DFT results

formula & space group & functional & result \\
\hline
CrFe2NaS4 & P3m1 & r2SCAN & net spin moment 0.0 μ_B/atom \\
ScHgCsF6 & Pmmm & HSE06 & theoretical direct band gap 5.00 eV \\
LaAuAl3 & I4mm & r2SCAN & net spin moment 0.0 μ_B/atom \\
Na4GeO5 & P-1 & r2SCAN & E_f -1.6 eV atom⁻¹ \\
Zn3MgTe4 & I-42m & r2SCAN & mean atomic volume 30 Å³ per atom \\
TeO3 & P41 & PBE & theoretical direct band gap 2.30 eV \\
β-Mg2P2O7 & C2/m & HSE06 & E_f -2.7 eV atom⁻¹ \\
Zr2AgNaF11 & C2/m & r2SCAN & net spin moment 0.0 μ_B/atom \\
ThC2N4 & P4/mcc & r2SCAN & net spin moment 0.0 μ_B/atom \\
Rb2NaPrAs2 & P-4m2 & r2SCAN & density ρ 3.92 g/cc; energy relative to competing phases 1 meV atom⁻¹ \\
PtGeTe & P21/c & r2SCAN+rVV10 & theoretical Eg 0.0 eV \\
Co2GdSi2 & I4/mmm & r2SCAN & density ρ 7.52 g/cc; energy relative to competing phases -94 meV atom⁻¹; crystal binding energy relative to isolated atoms 5.29 eV atom⁻¹; density of states at the Fermi level 0.41 per eV per atom \\